Computed values

We ran PBE+rVV10L on Si5C4Ge (R3m) (remark: doubtful: it includes the strain energy of another functional's geometry) and found that its formation energy is 0.0 eV/atom.
We ran LDA on tetragonal AgMnAl2 (P4/mmm) (remark: doubtful: it includes the strain energy of another functional's geometry) and found that its formation energy is -0.1 eV/atom.
We ran rev-vdW-DF2 on rhombohedral Sn2NaAs2 (R-3m) and found that its formation energy is -0.3 eV/atom.
We ran PET-OMAD-S (machine-learned potential) on orthorhombic MoWGe2Si2 (Amm2) and found that its formation energy is -0.3 eV/atom.
We ran MACE-MPA-0 (machine-learned potential) on trigonal AlTiN2 (P3m1) and found that its formation energy is -1.4 eV/atom.
We ran PBEsol on hexagonal Tl3I2Br (P-6m2) and found that its formation energy is -0.8 eV/atom.
When TiRuIrAl (P4mm) is calculated with PBEsol, the formation energy is -0.9 eV/atom.
When monoclinic Ga2Sc5N7 (C2/m) is calculated with PBE, the formation energy is -1.3 eV/atom.